DFT results

formula	space group	case	theory	remark	result
magnesium- and zirconium-codoped wurtzite GaN, with 25% and 25% of cation sites occupied, respectively	-	zero stress, single Ga24Mg12Zr12N48 SQS, homogeneous polarization switching via the nonpolar h-BN-like phase	DFT-LDA	not checked against measurements	switching barrier 101.8 meV per formula unit; energy of the reversed state relative to the start, with the dopants left in place -2.1 meV per formula unit; spontaneous polarization (half the charge switched along c) 106.2 μC/cm²
gas-phase dissociative electron attachment e⁻ + GeH3(NEt2) → GeH2(NEt2)⁻ + H	-	-	ωB97M-V//ωB97X-D3(BJ)	not checked against measurements	thermochemical threshold energy at 0 K 1.77 eV
cubic Ge	Fd-3m	primary knock-on germanium atom, E_PKA = 27.1 eV, one run, T = 0 K, 144 atoms, CN = 4 (Ge), initial velocity along [0.69 1 -0.38], 54° off the PKA→bonded neighbor vector, impact parameter b = 1.3 Å to Ge 4.5 Å ahead	r2SCAN molecular dynamics	-	kinetic energy of the struck atom (at 59.95 fs) 10.58 eV; kinetic energy of the struck atom (at 88.25 fs) 7.53 eV; kinetic energy of the struck atom (at 133.49 fs) 0.08 eV; kinetic energy of the struck atom (at 200.87 fs) 0.10 eV; kinetic energy of the struck atom (at 299.93 fs) 0.17 eV; kinetic energy of the struck atom (at 443.25 fs) 0.85 eV
bare W(110)	-	reaction Ta(NMe2)5 → Ta(NMe2)4* + NMe2* (Ta(NMe2)5 = pentakis(dimethylamido)tantalum) at a full inhibitor layer of (dimethylamino)trimethylsilane (bound by SiMe3(NMe2) → SiC5H14N* + ½ H2; 2.0 per nm²), 1.48 nm² cell	r2SCAN+rVV10	the inhibitors move aside, over an unknown barrier	Bader charge of the reacting W atom at the transition state 0.29 e; Bader charge of the reacting Ta atom at the transition state 2.50 e; Bader charge of the reacting N atom at the transition state -1.18 e
Si2CN4	Aea2	S on N's site, on the 8b site with 1 C neighbours at a mean 1.21 Å, with chemical potentials relative to the elements of 0 eV for S and 0 eV for N	r2SCAN with HSE06 band edges	the host itself is unstable; the chemical potentials are unsure; not converged with the cell's size; not checked against measurements	formation energy with Fermi level at valence band top (charge +1) -0.15 eV; formation energy with Fermi level at valence band top (charge 0) 2.48 eV; formation energy with Fermi level at valence band top (charge -1) 6.19 eV; formation energy with Fermi level in mid gap 2.48 eV
CsCl-type RhAl(110) roughened by a half-monolayer strip of its own atoms between two straight steps	-	about 12.6 Å between adjacent steps, 75 Å² simulation cell area	r2SCAN + Boltzmann transport	this method missed its lab check on pure metals	diffuseness 1 - p of electron scattering (share of drift momentum lost, 0 if specular) 0.349; added resistivity times thickness per surface of a thick film (averaged over current directions) 9.88 μΩ cm nm; added resistivity times thickness per surface of a thick film (current along [001], parallel to the steps) 11.07 μΩ cm nm; added resistivity times thickness per surface of a thick film (current along [1-10], across the steps) 8.71 μΩ cm nm
c-BN	-	Mg_i center, most stable configuration on the diffusion path	HSE06 hybrid DFT	not checked against measurements	relaxation volume (charge +2, Fermi level at the valence band top) 13.6 Å³; relaxation volume (charge +2, Fermi level at the conduction band bottom) 14.6 Å³
gaseous MoH(OSi(CH3)(OSiH3)2)(CO)5	-	-	ωB97X-D3(BJ)	-	dipole moment 2.01 D
monoclinic HfO2	P2_1/c	V_O–Zr_Hf pair, charge 0, on the O site with 4 Hf at 2.14 to 2.25 Å, atom: Zr with 6 O at 2.05 to 2.25 Å, part of the defect	r2SCAN meta-GGA	the vacancy's electrons may be shared out unevenly	Bader charge of Zr (ground state) 2.04 e
layer of adsorbed SiH on Si/Ti-terminated C54-phase TiSi2(131) (lattice parameters a < b < c)	-	slab area 1.11 × 10⁻¹⁴ cm² per cell	optB88-vdW//rev-vdW-DF2	not checked against measurements; at best metastable in rev-vdW-DF2	mean formation energy per adsorbate (10.9 per nm², against SiH4(g) and H2(g)) -0.39 eV
the reaction Ru(CH2C(CH)CH2)* → Ru* + CH2C(CH)CH2* on Ru(10-15)	-	-	harmonic transition-state theory on optB88-vdW//rev-vdW-DF2	the same calculation in rev-vdW-DF2 missed its lab check on barriers; the barrier may be too low, as DFT didn't follow the whole path	log10 of the forward rate constant in s⁻¹ (200 °C) 7.0; log10 of the forward rate constant in s⁻¹ (300 °C) 8.1; log10 of the forward rate constant in s⁻¹ (400 °C) 8.8; log10 of the backward rate constant in s⁻¹ (300 °C, per site at unit coverages) 6.7
gas-phase reaction Si(OMe)3(OiPr) → SiH(OMe)3 + Me2CO	-	-	ωB97M-V//PBE0-D3(BJ)	not checked against measurements	activation enthalpy at 298 K (one step) 288.9 kJ/mol; Gibbs energy of activation at 298 K and 1 bar (one step) 294 kJ/mol; Gibbs energy of activation at 500 K and 1 bar (one step) 295 kJ/mol; Gibbs energy of activation at 700 K and 1 bar (one step) 296 kJ/mol